Calculated properties

Ba2AgZn6Ga [C2/m]
functional: DFT-r2SCAN
Ba 5d contribution to N(EF) in states per eV per Ba atom: 0.85
Ag 4d contribution to N(EF) in states per eV per Ag atom: 0.052
Zn 3d contribution to N(EF) in states per eV per Zn atom: 0.007
Ga 4s contribution to N(EF) in states per eV per Ga atom: 0.028
Ga 4p contribution to N(EF) in states per eV per Ga atom: 0.50